Calculated properties

Crystal	System	Theory	Remark	Result
hydroxylated monoclinic HfO2(-111), with 2.3 terminal OH and 2.3 bridging OH per nm²	N atom (in C9H16HfN2; bonded to 2 C and Hf, and to Hf of the surface; N-C 1.38 to 1.47 Å, N-Hf 2.30 Å, N-surface Hf 2.37 Å) of the adsorbed product of the step O-Hf(C5H5)(NMe2)2* + O → O-Hf(C5H5)(NMe2)(NMeCH2)* + OH (earlier: HfCp(NMe2)3 binds at O-H and loses NMe2 as HNMe2), coverage 0.76 per nm²	r2SCAN on r2SCAN+rVV10 geometries	the product may have lower forms	Bader charge of N (ground state) -1.36 e; Bader charge of N (with the core hole, counting its charge) -1.24 e; adsorbate's gain of Bader electrons with the core hole (which overstates the charge transfer) 0.23
hydroxylated α-Al2O3 (0001) facet with bridge-bonded OH at a surface concentration of 15.3/nm²	N atom (in a molecule with no bond to the surface; bonded to 2 C and Ta; N-C 1.45 Å, N-Ta 1.98 Å) of intact adsorbed Ta(NMe2)5, coverage 0.73 per nm²	r2SCAN on r2SCAN+rVV10 geometries	-	Bader charge of N (ground state) -1.29 e; Bader charge of N (with the core hole, counting its charge) -1.20 e; adsorbate's gain of Bader electrons with the core hole (which overstates the charge transfer) 0.05
bare Cu(100) slab	N atom (in H8NSi3; bonded to 3 Si, and to Cu of the surface) of reacted trisilylamine (split into H8NSi3 (on Cu) and H (on Cu)), coverage 0.99 per nm²	r2SCAN on r2SCAN+rVV10 geometries	other products may be lower	Bader charge of N (ground state) -2.26 e; Bader charge of N (with the core hole, counting its charge) -1.75 e; adsorbate's gain of Bader electrons with the core hole (which overstates the charge transfer) 0.69
pristine β-Si3N4(0001)	N atom (in C6H14NSi; bonded to 2 C and Si) of reacted SiH3(NiPr2) (split into C6H14NSi (on N and Si), H (on Si) and 2 × H (on N)), coverage 0.67 per nm²	r2SCAN on r2SCAN+rVV10 geometries	the surface is metastable, as it has a lower form; other products may be lower	Bader charge of N (ground state) -1.54 e; Bader charge of N (with the core hole, counting its charge) -1.33 e; adsorbate's gain of Bader electrons with the core hole (which overstates the charge transfer) 0.19
gallium nitride	Mg(Ga)-F(N), charge -1	DFT-r2SCAN	-	Bader charge of N (one atom 3.5 Å from the defect's centre) -1.62 e; Bader charge of Ga (one atom 3.6 Å from the defect's centre) 1.61 e; Bader charge of N (one atom 3.7 Å from the defect's centre) -1.62 e; Bader charge of Ga (one atom 4.1 Å from the defect's centre) 1.61 e; Bader charge of N (one atom 4.1 Å from the defect's centre) -1.62 e; Bader charge of Ga (one atom 4.2 Å from the defect's centre) 1.61 e
aluminum nitride	O(N)-Hf(Al), charge -2	DFT-r2SCAN	-	Bader charge of N (one atom 3.0 Å from the defect's centre, the lower in value of 2 sorts there) -2.37 e; Bader charge of N (mean over 2 atoms 3.0 Å from the defect's centre, the higher in value of 2 sorts there) -2.27 e; Bader charge of Al (mean over 3 atoms 3.1 Å from the defect's centre) 2.40 e; Bader charge of N (one atom 3.2 Å from the defect's centre) -2.37 e; Bader charge of N (one atom 3.4 Å from the defect's centre) -2.44 e; Bader charge of N (mean over 2 atoms 3.7 Å from the defect's centre) -2.42 e